compound & space group & functional & result & measured \\
\hline
chalcopyrite silver aluminum sulfide & - & DFT (r2SCAN) & density 3.90 g/cm³; energy above competing phases -80 meV/atom; cohesive energy 4.00 eV/atom & density = 3.93 g/cm³ (chalcopyrite, 298 K) \\
CuAl$_7$Ti$_8$N$_{16}$ & P$\bar{1}$, no. 2 & DFT-PBEsol & density 5.00 g/cm³; energy above competing phases 200 meV/atom; states at Fermi level 0.29 per eV per atom & - \\
YPu3O8 & R-3m & DFT (r2SCAN) & density 10.21 g/cm³ & - \\
BiSbS$_3$ & Pnma, no. 62 & r²SCAN+rVV10 & density 5.67 g/cm³; energy above competing phases 4 meV/atom; cohesive energy 3.27 eV/atom & - \\
LiMnI$_3$ & R$\bar{3}$, no. 148 & r²SCAN+U & density 4.59 g/cm³; energy above competing phases 40 meV/atom & - \\
SnSiO3 & R-3 & r²SCAN+rVV10 & density 4.86 g/cm³; energy above competing phases 50 meV/atom; cohesive energy 5.73 eV/atom & - \\
MgZrCl6 & P-31c & r²SCAN+rVV10 & density 2.68 g/cm³; energy above competing phases -9 meV/atom; cohesive energy 4.15 eV/atom & - \\
CaFe$_5$As$_3$ & P2$_1$/m, no. 11 & DFT (r2SCAN) & density 6.62 g/cm³; energy above competing phases 41 meV/atom; cohesive energy 4.10 eV/atom; states at Fermi level 0.40 per eV per atom & - \\